{"formula": "Pb₂HfS₄", "sg": "Pbam", "xc": "GLLB-SC", "remark": "doubtful", "hole effective mass (harmonic mean over directions) [m_0]": 0.594}
{"formula": "NiGeS₃", "sg": "P3̄1m", "xc": "vdW-DF", "net magnetization [Bohr magnetons per atom]": 0.2}
{"formula": "Ti₄Co₃IrBi₄", "sg": "P4̄3m", "xc": "LDA", "remark": "doubtful: it includes the strain energy of another functional's geometry", "ΔEf [eV atom⁻¹]": -0.3}
{"formula": "CaC2", "sg": "P-1", "case": "started as P-1 (form 2)", "measured": "CaC2 (I4/mmm): refractive index = 1.75", "xc": "PBEsol", "ε∞ (isotropic average)": 4.092, "zero-frequency electronic refractive index (directional average)": 2.023}
{"formula": "YFe₂Ge₂", "sg": "I4/mmm", "case": "+1.5% biaxial strain in the (001) plane", "xc": "MVS", "D(E) averaged from about 0.2 eV below to about 0.2 eV above EF [states/eV per atom]": 0.769, "spin polarization near EF [%]": -59.66, "maximum atom-resolved spin moment [μ_B]": 2.551}
{"formula": "Cu₂TiS₂Te", "sg": "Imm2", "xc": "WC", "computed lowest direct bandgap [eV]": 0.385}
{"formula": "W2VMoS8", "sg": "Imm2", "xc": "rev-vdW-DF2", "ρ [g/cm3]": 6.054, "mean nearest-neighbour distance [Å]": 2.388, "cell length a [Å]": 3.169, "b-axis lattice constant [Å]": 24.29, "c lattice constant [Å]": 5.495, "mean distance between the molybdenum site and the 6 closest atoms [Å]": 2.398}
{"formula": "Rb₂LiNiF₆", "sg": "Fm3̄m", "xc": "r2SCAN", "cell volume per atom [Å3/atom]": 13}
{"formula": "wurtzite zinc telluride", "case": "-3% biaxial strain in the (11-20) plane", "xc": "HSE06", "strain along the (112̄0) plane normal [%]": 2.604}
{"formula": "calcium fluorotitanate", "sg": "R3̄m", "xc": "RPA@r2SCAN", "ΔEf [eV atom⁻¹]": -3.7}
{"formula": "Cs₂SnH₅F", "sg": "I4mm", "xc": "SevenNet-0 (machine-learned potential)", "Hill shear modulus [GPa]": 7.33, "VRH Young's modulus [GPa]": 18.53, "elastic tensor component C11 [GPa]": 25.74, "elastic tensor component C12 [GPa]": 8.93, "elastic tensor component C13 [GPa]": 7.91, "elastic tensor component C33 [GPa]": 18.21}
{"formula": "CaIn₂Sb", "sg": "P4/mmm", "case": "at 3 GPa", "xc": "HISS", "remark": "doubtful", "average vF [10⁵ m/s]": 7.889}
{"formula": "Rh5Sn3", "sg": "Cmmm", "case": "-1.2% biaxial strain in the (001) plane", "xc": "r2SCAN", "D(E) averaged from about 0.2 eV below to about 0.2 eV above EF [states/eV per atom]": 0.547, "strain energy per atom [meV/atom]": 4.391, "mean in-plane normal stress in the tension-positive convention [GPa]": -3.512}
{"formula": "Fe2RhCo2NiGa2", "sg": "P-4m2", "xc": "HSE06", "computed E_gap [eV]": 0.0}
{"formula": "ZrSeS", "sg": "P4̄m2", "xc": "SCAN0", "computed lowest direct bandgap [eV]": 1.594}
{"formula": "Co₃Ni₃Cu₂", "sg": "Pmn2₁", "case": "+0.75% shear strain between [010] and [100]", "xc": "PBEsol", "mean nearest-neighbour distance [Å]": 2.433, "shortest bond length from Ni to its first coordination sphere [Å]": 2.426, "d_max from Ni to its first coordination shell [Å]": 2.502}
{"formula": "Ru₃Rh₂Co₂", "sg": "C2/m", "xc": "PBEsol", "D(E) averaged from about 0.2 eV below to about 0.2 eV above EF [states/eV per atom]": 1.261, "spin polarization near EF [%]": -7.68, "maximum atom-resolved spin moment [μ_B]": 1.110}
{"formula": "SrIn₂CdCl₆", "sg": "R3", "xc": "r2SCAN", "computed lowest direct bandgap [eV]": 3.884}
{"formula": "NaBeAs", "sg": "P6₃/mmc", "case": "+1% biaxial strain in the (10-10) plane", "xc": "LDA", "strain energy per atom [meV/atom]": 1.287, "mean in-plane normal stress in the tension-positive convention [GPa]": 1.142}
{"formula": "FeCo4Sn5", "sg": "P4/mmm", "xc": "OFR2", "D(E) averaged from about 0.2 eV below to about 0.2 eV above EF [states/eV per atom]": 0.398, "spin polarization near EF [%]": -17.15, "maximum atom-resolved spin moment [μ_B]": 1.324}
{"formula": "Ge₂SiC", "sg": "R3̄m", "case": "at 1.5 GPa", "xc": "r2SCAN+rVV10", "cell volume per atom [Å3/atom]": 18}
{"formula": "TaMoS2Se2", "case": "sheet, +2% uniaxial strain along a shortest lattice vector", "xc": "r2SCAN", "D(E) averaged from about 0.2 eV below to about 0.2 eV above EF [states/eV per atom]": 0.427, "strain energy per atom [meV/atom]": 4.323, "uniaxial stress (tension positive) [N/m]": 2.102}
{"formula": "C₁₀Br₈N₂", "sg": "P2₁/c", "xc": "HSE06+D3(BJ)", "computed lowest direct bandgap [eV]": 3.480, "hole effective mass (harmonic mean over directions) [m_0]": 3.459}
{"formula": "Rb4BeAsP", "sg": "R3m", "xc": "WC", "ΔEf [eV atom⁻¹]": -0.4}